{"formula": "amorphous InGaZnO4 of low density (5.24 g/cm³)", "case": "O atom (bonded to 1 In, 1 Ga and 2 Zn at 1.88 to 2.48 Å), defect-free, quenched sample 6", "xc": "HSE06 on r²SCAN geometries", "remark": "such values missed their lab check; a learned potential made the glass; the sign means little, as η is near 1", "quadrupole coupling C_Q of ¹⁷O [MHz]": 3.77}
{"formula": "amorphous SiO2 with 4.1 OH per nm²", "case": "reaction PH3 → PH2* + H* (with the H going to the surface's O, opening one of the surface's Si-O bonds), 1.45 nm² cell, gas at 10 Pa", "xc": "transition-state theory on HSE06-D3(BJ)//r²SCAN+rVV10", "remark": "r2SCAN+rVV10 missed its lab check on sticking probabilities; one patch of a glass that a learned potential made; the slab has a lower form", "Arrhenius activation energy of the reaction from the adsorbed state (250 °C) [eV]": 2.33, "log10 of the rate constant of the reaction from the adsorbed state in s⁻¹ (250 °C)": -10.6, "log10 of the reverse rate constant in s⁻¹ (250 °C)": 1.6, "log10 of the forward rate per site in s⁻¹, ignoring the reverse reaction (250 °C)": -16.5}
{"formula": "bond scission of adsorbed CH₃CH₂CH₂C that gives CH₃CH₂CHC* and H* on ruthenium (101̄5)", "xc": "rev-vdW-DF2", "remark": "this method missed its lab check", "activation barrier from the adsorbed reactant [eV]": 0.43}